DFT results

## ZnCoCr3AlSe8 (R3m)
DFT (r2SCAN) results
remark: not the ground state
formation energy: -0.8 eV per atom

## CaCrF6 (calcium chromium fluoride) (Fm-3m), at the lattice parameters of CaTiF6
OFR2 results
net magnetic moment: 0.2 μB per atom

## Ru2BiO6 (ruthenium bismuth oxide) (P-31m)
SevenNet-0 (machine-learned potential) results
elastic constant C44: 26.26 GPa
Poisson's ratio (Hill average): 0.388
longitudinal speed of sound in a polycrystal: 4.300 km/s
transverse speed of sound in a polycrystal: 1.837 km/s
elastic Debye temperature: 263.6 K

## Ti4GaC2Se (P-6m2)
DFT (PBEsol) results
volume: 13 Å³ per atom

## ordered NbMo0.5W0.5S3Se (P1)
GFN1-xTB (tight binding) results
density of states within about 0.4 eV of the Fermi level: 0.603 states/eV per atom

## NaBaTiBiO6 (F-43m), +1% equibiaxial strain in (001)
DD-RSH-CAM results
theoretical smallest direct gap: 3.017 eV

## Ga2TeS (P4/mmm)
DFT (PBEsol) results
bulk modulus: 65 GPa

## ordered In0.5Ga0.5Te (I222), P = 2 GPa
DFT-LDA results
theoretical band gap: 0.0 eV

## C14H16As2S6 (P-1), P = 4 GPa
HSEsol results
theoretical smallest direct gap: 1.187 eV

## Pd2CuGe (palladium copper germanide) (Pmmn)
DFT (r2SCAN) results
density: 10.40 g/cm³
mean distance to the nearest neighbour: 2.634 Å
lattice constant a: 4.433 Å
lattice constant b: 5.608 Å
lattice constant c: 4.482 Å
mean distance from the Ge site to its 12 nearest neighbours: 2.722 Å

## CoPtCu5 (R3m), +1.2% biaxial strain in the (0001) plane
SevenNet-l3i5 (machine-learned potential) results
energy relative to the unstrained cell: 3.583 meV/atom
mean in-plane stress, positive in tension: 3.724 GPa

## Sc5Cu4Al intermetallic (P4/mmm)
SG4 results
density of states within about 0.2 eV of the Fermi level: 0.709 states/eV per atom